formula  space group  system  theory  calculated band gap E_g [eV]
TaCoTe2  P2_1/c  -  PBEsol+DMFT  0.00
Cs3IrH6  Fm-3m  (110) surface, 9.5 Å film  r²SCAN+D3(BJ)+SOC  1.65
Ti3Mo3Ge2Si(10-10) surface  P-62m  6.0 Å film  HSE  0.00
BeCdSn2As4  C2  -  PBEsol0  1.29
TiTaNbRu3(110) surface  P4mm  4.3 Å film  HSE03  0.00
BaSrNiF6  P3m1  -  rev-vdW-DF2+SOC  1.70
Ag2ZnF5(110) surface  Cmcm  8.0 Å film  HISS  0.17
Ag2CuAl2  R-3m  (10-11) surface, 7.4 Å film  HSE  0.00
ordered In0.5GaAl0.5O3(010) surface  C2/c  9.0 Å film  r²SCAN+rVV10  1.80
HfPtNiIn(110) surface  F-43m  11.3 Å film  HSE  0.00
GaAl5  P-3m1  (10-10) surface, 4.9 Å film  r²SCAN  0.00
ZrPtSe3Te  Cm  -  rev-vdW-DF2  0.00